DFT results

formula	space group	theory	effective magnetic moment of the free f ion at 300 K [μ_B]
GdY₂Zn₃	P4/mmm, No. 123	the free ion's multiplets	7.9
Li₂Ce₄N₄S₃	R3m, No. 160	the free ion's multiplets	0.00